First-principles data

amorphous indium germanium oxide (In:Ge = 5:1 in atomic ratio) with interstitial hydrogen, mean for oxygen sites bound to 3 In by r2SCAN meta-GGA (remark: a learned potential made the glass; not checked against measurements) → E − ⟨E⟩ over O sites at q = +1 -0.33 eV
amorphous In-Ga-Zn-O (In:Ga:Zn = 10:1:1), nearest metal to an H on metal at interstitial H (charge -1) by LAK ΔSCF on r²SCAN geometries (remark: not checked against measurements; a learned potential made the glass; some sites aren't minima in HSE06; some sites include a lasting rearrangement of the glass; most sites probably have a lower form) → In 3d ΔBE spread (1σ over the 24 selected sites that are In) 0.25 eV